DFT results

| Compound | System | Functional | Remark | Result |
|---|---|---|---|---|
| amorphous-phase SiO2 | one HF molecule, at one cell's lowest site, centred 2.58 Å from the nearest atom of the undisturbed glass, closest contact H to O 1.67 Å | PBE0-D3(BJ) on r2SCAN+rVV10 geometries | not checked against measurements; a learned potential made the glass | energy of solution from the gas phase (negative if energetically favourable) -0.41 eV |
| amorphous organosilicate dielectric (SiCOH) averaging 0.67 methyl groups per silicon atom (simulated as Si27C18O45H54) | one triplet O2 molecule, at one cell's lowest site, centred 3.13 Å from the nearest atom of the undisturbed glass, closest contact O to H 2.70 Å | r2SCAN+rVV10 | not checked against measurements; the glass is a bond-switching model; the search can miss sites where the gas takes an electron or reacts | energy of solution from the gas phase (negative if energetically favourable) -0.29 eV; zero-point energy correction to the solution energy 0.02 eV |